Computed values

crystal & space group & functional & result \\
\hline
Cu$_2$BeSnTe$_4$ & No. 82 & Boltzmann equation in r2SCAN+rVV10 & proportion of κ$_L$ due to wave-like phonon tunnelling at 300 K (Boltzmann equation, r2SCAN) 0.58 %; ratio of maximum to minimum directional lattice thermal conductivity at 300 K from the Boltzmann transport equation with the r2SCAN functional 1.17; κ$_{lat}$ along the lowest-conductivity axis (T = 300 K, BTE, r²SCAN) 8.34 W/(m K); mean fractional phonon linewidth at T = 300 K from r²SCAN Boltzmann transport calculations 1.04 %; direction-averaged lattice thermal conductivity κ$_L$ at 300 K from dispersion-corrected r2SCAN 9.31 W/(m K) \\
Nb2SiTe4 & P-1 & Boltzmann equation in r2SCAN+rVV10 & proportion of κ$_L$ due to wave-like phonon tunnelling at 300 K (Boltzmann equation, r2SCAN) 0.75 %; ratio of maximum to minimum directional lattice thermal conductivity at 300 K from the Boltzmann transport equation with the r2SCAN functional 9.74; κ$_{lat}$ along the lowest-conductivity axis (T = 300 K, BTE, r²SCAN) 1.91 W/(m K); mean fractional phonon linewidth at T = 300 K from r²SCAN Boltzmann transport calculations 0.74 %; direction-averaged lattice thermal conductivity κ$_L$ at 300 K from dispersion-corrected r2SCAN 12.7 W/(m K) \\
Ca$_5$Ga$_6$O$_{14}$ & No. 36 & Boltzmann equation in r2SCAN & proportion of κ$_L$ due to wave-like phonon tunnelling at 300 K (Boltzmann equation, r2SCAN) 33.14 %; mean fractional phonon linewidth at T = 300 K from r²SCAN Boltzmann transport calculations 3.02 % \\
ordered Mg$_{0.25}$Hg$_{0.5}$Cd$_{0.25}$Te & No. 121 & Boltzmann equation in r2SCAN+rVV10 & proportion of κ$_L$ due to wave-like phonon tunnelling at 300 K (Boltzmann equation, r2SCAN) 13.44 %; ratio of maximum to minimum directional lattice thermal conductivity at 300 K from the Boltzmann transport equation with the r2SCAN functional 1.42; κ$_{lat}$ along the lowest-conductivity axis (T = 300 K, BTE, r²SCAN) 0.52 W/(m K); mean fractional phonon linewidth at T = 300 K from r²SCAN Boltzmann transport calculations 6.20 %; BTE-calculated mean phonon thermal conductivity κ$_{ph}$ at 300 K using the r²SCAN functional 0.67 W/(m K) \\